Simulation summary

## Ni5Ge3 [C2/c, No. 15], +2% [001] uniaxial strain, lateral dimensions fixed
PET-OMAD-S (machine-learned potential) results
energy relative to the unstrained cell: 3.360 meV/atom
uniaxial stress, positive in tension: 4.460 GPa

## CHf2O6 [C222, No. 21]
PBEsol results
volume: 17.5 Å³/atom

## Si2GeO6 [C222, No. 21], +0.75% equibiaxial strain in (001)
rigid-ion Morse (force field) results
energy relative to the unstrained cell: 0.681 meV/atom
mean in-plane stress, positive in tension: 0.973 GPa

## Pb4Zr2Sb2O13 [Imm2, No. 44], under uniaxial strain of -3.6% in the [100] direction
PBEsol results
mean electron mass: 0.34 m_e